First-principles data

At the PBEsol level, Ag4SnSiS2Te4 (space group Cm) (+3.6% uniaxial strain parallel to [010]) shows an elastic strain energy of 3.686 meV atom⁻¹ and an applied uniaxial stress (σ > 0 for tension) of 1.236 GPa.